Cr$_{2}$TaZrC$_{4}$ (#10)
functional: DFT-r2SCAN
remark: not the ground state
polycrystalline longitudinal elastic wave velocity v$_{l}$: 7.679 km s⁻¹
S-wave velocity of the polycrystalline material: 4.670 km s⁻¹
θ$_{D}$ from elastic constants: 700.2 K

Ca8Co (Fm-3m)
functional: DFT (LDA)
polycrystalline longitudinal elastic wave velocity v$_{l}$: 4.286 km s⁻¹
S-wave velocity of the polycrystalline material: 2.371 km s⁻¹
θ$_{D}$ from elastic constants: 243.6 K

WCo$_{5}$ (#65)
functional: DFT-PBEsol
polycrystalline longitudinal elastic wave velocity v$_{l}$: 6.052 km s⁻¹
S-wave velocity of the polycrystalline material: 3.348 km s⁻¹
θ$_{D}$ from elastic constants: 500.5 K

LiTaIrAl (#216)
functional: PET-OMat-S+D3(BJ) (machine-learned potential)
polycrystalline longitudinal elastic wave velocity v$_{l}$: 5.292 km s⁻¹
S-wave velocity of the polycrystalline material: 2.992 km s⁻¹
θ$_{D}$ from elastic constants: 409.7 K

NbMnNi$_{2}$ (#139)
functional: DFT-r2SCAN
polycrystalline longitudinal elastic wave velocity v$_{l}$: 5.653 km s⁻¹
S-wave velocity of the polycrystalline material: 2.961 km s⁻¹
θ$_{D}$ from elastic constants: 422.2 K

Mg$_{4}$La$_{4}$CdHg$_{3}$In$_{4}$ (#215)
functional: PET-OMat-S (machine-learned potential)
polycrystalline longitudinal elastic wave velocity v$_{l}$: 3.232 km s⁻¹
S-wave velocity of the polycrystalline material: 1.590 km s⁻¹
θ$_{D}$ from elastic constants: 178.4 K

RhNi$_{7}$ (#225)
functional: PET-OMat-S (machine-learned potential)
polycrystalline longitudinal elastic wave velocity v$_{l}$: 5.886 km s⁻¹
S-wave velocity of the polycrystalline material: 3.174 km s⁻¹
θ$_{D}$ from elastic constants: 470.3 K

DyCuPb (#216)
functional: MACE-MPA-0 (machine-learned potential)
polycrystalline longitudinal elastic wave velocity v$_{l}$: 3.535 km s⁻¹
S-wave velocity of the polycrystalline material: 2.003 km s⁻¹
θ$_{D}$ from elastic constants: 231.1 K

rock-salt CdO, in the CaO lattice
functional: PET-OMat-S (machine-learned potential)
polycrystalline longitudinal elastic wave velocity v$_{l}$: 4.581 km s⁻¹
S-wave velocity of the polycrystalline material: 2.247 km s⁻¹
θ$_{D}$ from elastic constants: 310.5 K
experiment: unstrained CdO (cubic, Fm-3m): Debye temperature = 415 K

Ti$_{6}$RuTeSe (#190)
functional: DFT-PBEsol
polycrystalline longitudinal elastic wave velocity v$_{l}$: 5.790 km s⁻¹
S-wave velocity of the polycrystalline material: 3.047 km s⁻¹
θ$_{D}$ from elastic constants: 398.3 K

ScCu (#221), in the ScAg lattice
functional: PET-OMAD-S (machine-learned potential)
polycrystalline longitudinal elastic wave velocity v$_{l}$: 4.387 km s⁻¹
S-wave velocity of the polycrystalline material: 2.499 km s⁻¹
θ$_{D}$ from elastic constants: 308.2 K

Cu (Fm-3m)
functional: MACE-MPA-0 (machine-learned potential)
polycrystalline longitudinal elastic wave velocity v$_{l}$: 4.681 km s⁻¹
S-wave velocity of the polycrystalline material: 2.286 km s⁻¹
θ$_{D}$ from elastic constants: 333.5 K
experiment: longitudinal speed of sound = 5 km/s (298 K), transverse speed of sound = 2325 m/s (293 K), Debye temperature = 343 K (low-temperature value)

RuCo$_{3}$Ni$_{2}$ (#38)
functional: DFT-PBEsol
polycrystalline longitudinal elastic wave velocity v$_{l}$: 6.361 km s⁻¹
S-wave velocity of the polycrystalline material: 3.410 km s⁻¹
θ$_{D}$ from elastic constants: 510.9 K

BaMoSe$_{3}$ (#221)
functional: PET-OMat-S (machine-learned potential)
polycrystalline longitudinal elastic wave velocity v$_{l}$: 3.891 km s⁻¹
S-wave velocity of the polycrystalline material: 1.824 km s⁻¹
θ$_{D}$ from elastic constants: 206.4 K

GdC$_{2}$ (#15)
functional: DFT-r2SCAN
polycrystalline longitudinal elastic wave velocity v$_{l}$: 4.833 km s⁻¹
S-wave velocity of the polycrystalline material: 2.602 km s⁻¹
θ$_{D}$ from elastic constants: 353.6 K

rock-salt InP
functional: GFN1-xTB (tight binding)
polycrystalline longitudinal elastic wave velocity v$_{l}$: 5.278 km s⁻¹
S-wave velocity of the polycrystalline material: 2.907 km s⁻¹
θ$_{D}$ from elastic constants: 354.9 K
experiment: InP (F-43m): longitudinal speed of sound = 5.13 km/s, transverse speed of sound = 3.1 km/s, Debye temperature = 420 K

Cr$_{3}$Sn (#223)
functional: PET-OMat-S (machine-learned potential)
polycrystalline longitudinal elastic wave velocity v$_{l}$: 6.158 km s⁻¹
S-wave velocity of the polycrystalline material: 3.106 km s⁻¹
θ$_{D}$ from elastic constants: 434.6 K

WIrNi$_{4}$ (#216)
functional: MACE-MPA-0 (machine-learned potential)
polycrystalline longitudinal elastic wave velocity v$_{l}$: 6.027 km s⁻¹
S-wave velocity of the polycrystalline material: 3.183 km s⁻¹
θ$_{D}$ from elastic constants: 462.5 K

MgTiFe$_{4}$ (#216)
functional: DFT-PBEsol
remark: doubtful
polycrystalline longitudinal elastic wave velocity v$_{l}$: 6.611 km s⁻¹
S-wave velocity of the polycrystalline material: 3.746 km s⁻¹
θ$_{D}$ from elastic constants: 536.1 K

Sc$_{2}$IrNi$_{2}$Pt (#15)
functional: DFT-PBEsol
polycrystalline longitudinal elastic wave velocity v$_{l}$: 5.178 km s⁻¹
S-wave velocity of the polycrystalline material: 2.681 km s⁻¹
θ$_{D}$ from elastic constants: 363.1 K

Nd$_{3}$GeN (#221)
functional: PET-OMat-S (machine-learned potential)
polycrystalline longitudinal elastic wave velocity v$_{l}$: 4.414 km s⁻¹
S-wave velocity of the polycrystalline material: 2.512 km s⁻¹
θ$_{D}$ from elastic constants: 288.1 K

Mn$_{3}$FeZn$_{12}$ (#229)
functional: MACE-MPA-0 (machine-learned potential)
polycrystalline longitudinal elastic wave velocity v$_{l}$: 4.559 km s⁻¹
S-wave velocity of the polycrystalline material: 2.471 km s⁻¹
θ$_{D}$ from elastic constants: 341.0 K

Y$_{3}$SnN (#221)
functional: DFT-r2SCAN
polycrystalline longitudinal elastic wave velocity v$_{l}$: 5.500 km s⁻¹
S-wave velocity of the polycrystalline material: 3.284 km s⁻¹
θ$_{D}$ from elastic constants: 386.3 K

MnFeCd (Pnma)
functional: DFT-r2SCAN
polycrystalline longitudinal elastic wave velocity v$_{l}$: 4.343 km s⁻¹
S-wave velocity of the polycrystalline material: 2.214 km s⁻¹
θ$_{D}$ from elastic constants: 294.1 K

rock-salt HfN
functional: MACE-MPA-0 (machine-learned potential)
polycrystalline longitudinal elastic wave velocity v$_{l}$: 5.758 km s⁻¹
S-wave velocity of the polycrystalline material: 3.061 km s⁻¹
θ$_{D}$ from elastic constants: 449.3 K
experiment: Debye temperature = 421 K (B1, calorimetric, computed per mole of metal atoms, not per mole of all atoms, low-temperature specific heat)

TiPdNi$_{4}$ (#216)
functional: PET-OMat-S (machine-learned potential)
polycrystalline longitudinal elastic wave velocity v$_{l}$: 5.949 km s⁻¹
S-wave velocity of the polycrystalline material: 3.229 km s⁻¹
θ$_{D}$ from elastic constants: 464.8 K

RbVN$_{2}$ (#227), in the CsVN$_{2}$ lattice
functional: PET-MAD-S 1.6 (machine-learned potential)
polycrystalline longitudinal elastic wave velocity v$_{l}$: 6.357 km s⁻¹
S-wave velocity of the polycrystalline material: 3.284 km s⁻¹
θ$_{D}$ from elastic constants: 417.8 K

PdPtB (Fdd2)
functional: DFT-PBEsol
polycrystalline longitudinal elastic wave velocity v$_{l}$: 4.573 km s⁻¹
S-wave velocity of the polycrystalline material: 1.862 km s⁻¹
θ$_{D}$ from elastic constants: 269.3 K

KCaHgSb (P-43m)
functional: PET-OMat-S+D3(BJ) (machine-learned potential)
polycrystalline longitudinal elastic wave velocity v$_{l}$: 3.159 km s⁻¹
S-wave velocity of the polycrystalline material: 1.948 km s⁻¹
θ$_{D}$ from elastic constants: 205.7 K

Ag$_{2}$HfSO$_{6}$ (#225)
functional: PET-OMat-S+D3(BJ) (machine-learned potential)
polycrystalline longitudinal elastic wave velocity v$_{l}$: 6.192 km s⁻¹
S-wave velocity of the polycrystalline material: 3.177 km s⁻¹
θ$_{D}$ from elastic constants: 482.5 K

Li$_{2}$BeSn (#216)
functional: SevenNet-0 (machine-learned potential)
polycrystalline longitudinal elastic wave velocity v$_{l}$: 4.609 km s⁻¹
S-wave velocity of the polycrystalline material: 1.865 km s⁻¹
θ$_{D}$ from elastic constants: 255.9 K

Cu$_{7}$Cd (#225)
functional: GFN1-xTB (tight binding)
polycrystalline longitudinal elastic wave velocity v$_{l}$: 3.270 km s⁻¹
S-wave velocity of the polycrystalline material: 1.256 km s⁻¹
θ$_{D}$ from elastic constants: 173.8 K